First-principles data

## NiCl$_2$ (10$\bar{1}$4), reaction Ni(THF)2* + 2 Cl* → Ni vacancy + NiCl2(THF)2(g) at a top Ni atom (originally bonded to 5 Cl), surface unit cell of 1.44 nm²
HSE06-D3(BJ)//r2SCAN+rVV10 results
remark: not checked against measurements
energy change on desorption of the etch product: 2.35 eV

## reaction CuI* + Al* → AlI* + Cu* on Al-terminated θ-CuAl2(001)
r2SCAN+rVV10//rev-vdW-DF2 results
remark: the same calculation in rev-vdW-DF2 missed its lab check; the saddle is only one stage's, and another may be higher; a lower minimum lies just before the saddle; DFT didn't follow the whole path; the top lies below the separated reactants or products
barrier height from the separately adsorbed reactants: 0.28 eV

## substitutional Sn on Al sites at the Σ3 (112)[1$\bar{1}$0] STGB in CsCl-structured NiAl, 1.24 solutes per nm² of boundary
LAK + Landauer transport results
remark: the same calculation in r2SCAN missed its lab check on pure metals' clean boundaries; may not be converged
ΔRA relative to the clean boundary: 0.020 fΩ m²
resistance–area product (RA): 0.326 fΩ m²
mean electron reflection probability: 25.4 %
G/A (Landauer): 0.7797 ×10¹⁵ S/m²

## amorphous phase of In-Ga-Zn-O with 10:1:1 cation stoichiometry, In atom (neighbours O at 2.01, 2.04 and 2.07 Å; H at 1.77 Å; nearest metal Ga at 3.32 Å; 1.77 Å from the defect) at an O vacancy holding two H (charge +2; as one H on metal and a hydroxyl; the missing O was bonded to 3 In; nearest metals In at 1.8 Å, In at 2.3 Å, In at 2.3 Å, In at 3.2 Å and In at 3.6 Å)
LAK ΔSCF on r2SCAN geometries results
remark: not checked against measurements; a learned potential made the glass; without the cell's charged background, about 0.2 eV higher per unit of positive charge
In 3d XPS binding energy shift vs. the mean over In atoms in the defect-free film: 0.60 eV

## bare Ru(0001), reaction Ru(EtCp)2 → C14H17Ru* + H* (by C-H scission; Ru(EtCp)2 = bis(ethylcyclopentadienyl)ruthenium) at a full inhibitor layer of trimethylamine (bound by NMe3 → C3H8N* + ½ H2; 3.2 per nm²), less one molecule per cell,, 1.57 nm² cell, gas at 10 Pa
transition-state theory on r2SCAN+rVV10 results
remark: not checked against measurements; with estimated vibrations
E$_a$(from adsorbed state, 250 °C) in the Arrhenius rate law: 0.03 eV
base-10 logarithm of the Arrhenius A factor for reaction from the adsorbed precursor state in s⁻¹ at 250 °C: 12.8
log10(k/s⁻¹) from the adsorbed state at 250 °C: 12.5
log10(k$_{rev}$/s⁻¹) at 250 °C: 7.6
log10 of the reaction probability per impingement at T = 250 °C: 0.0

## zinc-blende InAs (F-43m), S on As's site, charge +1, no free-carrier scattering
r2SCAN + T-matrix and Boltzmann transport results
remark: this method missed its lab check on dopants that give free carriers; the defect's scattering is probably a little low; the host's gap nearly or wholly closes in this functional
n$_{defect}$ for a 10% reduction in κ$_L$ at room temperature: 5.4e+19 cm⁻³

## gaseous GaBr2I, name: dibromoiodogallium
binary-encounter-Bethe (BEB) theory on Hartree-Fock orbitals with an ωB97M-V threshold results
remark: not checked against measurements
total electron ionization (EI) cross-section maximum: 15.1 Å²
electron energy at which the ionization cross section peaks: 62 eV

## low-density amorphous InGaZnO$_4$ (5.53 g/cm³), O atom (bonded to 3 In and 1 Zn at 1.93 to 2.47 Å), melt-quench model no. 6, without defects
r2SCAN with semicore states results
remark: such values missed their lab check; a learned potential made the glass; the sign means little, as η is near 1
oxygen-17 quadrupolar coupling C_Q: 1.95 MHz

## clean Si(001)-2×1, with one Sn atom just under the site, reaction PH3(g) → PH2* + H* (dissociative adsorption) at the two atoms of one dimer (bare Si and bare Si), 2.36 nm² cell
r2SCAN+rVV10 results
remark: the adsorbed state is at another site
ZPE correction to the activation barrier, relative to the adsorbed state: -0.09 eV
ZPE contribution to the adsorption energy of the precursor state before reaction: 0.09 eV

## elemental silicon (Si) (Fd$\bar{3}$m), Sb substituting for Si at the Lomer dislocation, Burgers vector 1/2⟨110⟩, line along ⟨110⟩, glide plane (001), core structure: 5/7 ring, one defect per 15.4 Å of line
HSE06 on r2SCAN geometries results
remark: the same calculation in r2SCAN missed its lab check; the crystal between the cell's cores is strongly sheared
E$_b$ to the dislocation (E$_b$ > 0 attractive), E$_F$ − E$_{VBM}$ = 0.23 eV: 0.55 eV
E$_b$ to the dislocation (E$_b$ > 0 attractive), E$_F$ − E$_{VBM}$ = 0.93 eV: 0.65 eV

## amorphous Si3N4 with 4.3 NH2 and 4.3 NH per nm², reaction [C2H3O2]* + Ru(dmpd)2 → dmpd* + [C2H3O2]Ru(dmpd) (Ru(dmpd)2 = bis(2,4-dimethylpentadienyl)ruthenium) at a full inhibitor layer of acetic acid (bound by AcOH + NH2* → C2H3O2* + NH3; 4.3 per nm²), less one molecule per cell,, 1.16 nm² cell
ωB97M-V//r2SCAN+rVV10 results
remark: not checked against measurements; from a constrained structure, not a true saddle; its edge-sharing tetrahedra may be unusually reactive; one patch of a glass that a learned potential made; the slab has a lower form
ΔE$_{TS}$ (vs. separated reactants): 3.62 eV
ΔE‡ (from the adsorbed state): 4.68 eV

## zinc(II) oxide (ZnO), Al on the Zn site (AlZn), best-case growth conditions for incorporation, μ_Al = -3.57 eV and μ_Zn = 0 eV with the elemental standard states as zero
r2SCAN with HSE06 band edges results
remark: not checked against measurements
formation energy at the VBM for charge state +1: -2.30 eV
formation energy with the Fermi level at midgap: -1.03 eV

## gas-phase dissociative electron attachment e⁻ + SeEtCl → SeCl + C2H5⁻
PBE0-D3(BJ)//ωB97X-D3(BJ) results
remark: not checked against measurements
E$_{th}$ (thermochemical, 0 K): 2.93 eV

## freestanding HfO$_2$ membrane with (101) faces and 5 cation layers, derived from the tetragonal P42/nmc polymorph, Miller indices referred to a 3.6 × 3.6 × 5.2 Å cell, 3 H$_2$O adsorbed per 45 Å² surface cell on each side
LDA on r2SCAN+rVV10 geometries results
remark: not checked against measurements; it may have no barrier to the lower form; sensitive to the arrangement of H; only metastable
absolute difference in E$_{vac}$ between the top and bottom surfaces: 0.00 eV

## unsupported ($\bar{1}$11) nanosheet comprising 6 cationic layers of m-HfO$_2$ (P21/c), Hf-site Ba doping at mid-thickness, 1 Ba and 1 vacant O site per 44 Å² of film, uncapped
LDA on r2SCAN+rVV10 geometries results
remark: not checked against measurements
solution energy (taking up rock-salt BaO and giving off monoclinic HfO2): 1.891 eV per Ba
size of the change in the vacuum-level discontinuity caused by doping: 0.32 eV

## gas-phase reaction Hf(NMe2)3(NEt2) → Hf(NMe2)3 + NEt2
r2SCAN-D4//PBE0-D3(BJ) results
remark: not checked against measurements
DH_298 (bond dissociation enthalpy): 361.4 kJ mol⁻¹

## gas-phase reaction WF6 + cyclo[NHSiH2NHSiH2] → W(NHSiH2NHSiH2F)F5, second reactant: a molecular model of a silazane ring of two Si; surface modeled: silicon nitride
transition-state theory with Eckart tunneling on PBE0-D3(BJ)//ωB97X-D3(BJ) results
remark: not checked against measurements; a structure keeps a stray imaginary mode; overstated, as the saddle lies below the reactants
log10 rate constant (cm3 molecule-1 s-1, 100 °C, high-P limit): -16.0
log10 rate constant (cm3 molecule-1 s-1, 200 °C, high-P limit): -15.8
log10 rate constant (cm3 molecule-1 s-1, 300 °C, high-P limit): -15.7
log10 rate constant (cm3 molecule-1 s-1, 400 °C, high-P limit): -15.6

## nickel monosilicide (NiSi) (Pnma), off-center F_Ni
DFT (PBEsol) results
remark: not checked against measurements
relative formation energy of F (most stable site = 0) under extreme Ni-rich conditions, at which a native defect forms at no energy cost: 1.80 eV
relative formation energy of F (most stable site = 0) under extreme Si-rich conditions, at which a native defect forms at no energy cost: 0.00 eV
defect formation energy relative to the lowest-energy F site, with chemical potentials halfway between their extremes: 0.00 eV

## amorphous phase of In-Ga-Zn-O with 2:1:1 cation stoichiometry, O atom (bonded to 3 In and 1 Zn; 2.90 Å from the defect) at interstitial H (charge -1; as H on metal; nearest metals Zn at 1.6 Å, In at 1.8 Å, In at 3.2 Å, In at 3.4 Å and Ga at 3.5 Å)
r2SCAN meta-GGA results
remark: not checked against measurements; a learned potential made the glass; usually not the lowest form at this charge; includes a lasting rearrangement of the glass; without the cell's charged background, about 0.2 eV higher per unit of positive charge; with the core hole its sign may differ
initial-state O 1s core-level binding energy shift relative to the O average in the defect-free film: -0.07 eV
initial-state O 1s core-level binding energy shift relative to the same atom in the defect-free structure: -0.17 eV

## aluminium arsenide (AlAs)
r2SCAN meta-GGA results
frequency of the highest phonon mode: 11.9 THz
directionally averaged slow transverse sound velocity: 3.29 km/s
orientation-averaged fast shear wave velocity: 3.81 km/s
direction-averaged v$_{LA}$: 6.11 km/s

## bare α-quartz SiO2(0001), closed by siloxane bridges, band of the antisymmetric C-H stretch of CH3 bonded to C (mixed with the C-H stretch of CH2 bonded to C and N; the lower in wavenumber of 2 such; 8 modes per cell) at the reacting site after the step Hf(NEtMe)4 → Hf(NEtMe)3* + NEtMe*, 1.4 nm² supercell
r2SCAN+rVV10 results
remark: such values missed their lab check in r2SCAN+rVV10; the product may have lower forms
intensity-weighted harmonic frequency ΣI_iω_i/ΣI_i: 3092 1/cm
anharmonicity-corrected wavenumber (Morse model): 2964 1/cm
vibrational wavenumber in the harmonic approximation with hydrogen exchanged for deuterium: 2288 1/cm

## bare AlN(10-10), etch step *NH + HBr(g) → Br (on 1 Al) + *NH-H (HBr splitting its H-Br bond; once the site has reacted with 1 HBr), 0.93 nm² cell
rev-vdW-DF2//r2SCAN+rVV10 results
remark: not checked against measurements
intrinsic activation barrier (referenced to the adsorbed reactants): 0.37 eV
transition state energy E$_{TS}$ referenced to the free reactants: -0.29 eV
reverse barrier: 1.82 eV

## monoclinic (P21/c) ZrO2 with Ge on 6.25% of the cation sites, clamped to the polar phase's (111) plane at 0% biaxial strain, in its own lowest orientation, one quasi-random Zr30Ge2O64 cell
HSE06 on r2SCAN+rVV10 geometries results
remark: not checked against measurements; the monoclinic phase is strongly distorted
calculated bandgap energy (counting any defect levels): 5.61 eV

## reaction 4 RuAl(s) + [Al(N(CH3)2)3]2(g) → 6 AlN(s) + 4 Ru(s) + 3 C(s) + 9 CH4(g)
r2SCAN+rVV10//rev-vdW-DF2 results
remark: this method missed its lab check, putting depositions too far uphill
ΔE$_{elec}$ of reaction: -14.42 eV
thermodynamic driving force as ΔG of reaction at 200 °C, each gas at 1 bar: -19.75 eV
thermodynamic driving force as ΔG of reaction at 300 °C, each gas at 1 bar: -20.69 eV
thermodynamic driving force as ΔG of reaction at 400 °C, each gas at 1 bar: -21.61 eV